{"compound": "monoclinic plutonyl(VI) sulfate", "space_group": "C2/m, No. 12", "method": "hybrid DFT (HSE06)", "computed least direct gap [eV]": 3.56}
{"compound": "orthorhombic BaPtTe₂", "space_group": "Cmcm, No. 63", "method": "r²SCAN+rVV10", "volume [Å³/atom]": 33.3}
{"compound": "In4Se3S3", "space_group": "P3m1", "method": "r²SCAN+rVV10", "net magnetic moment [μB/atom]": 0.00}
{"compound": "Cu2NiIn", "space_group": "Cmcm", "system": "(110) surface, no spin", "method": "DFT (r2SCAN)", "surface energy [J/m2]": 1.13}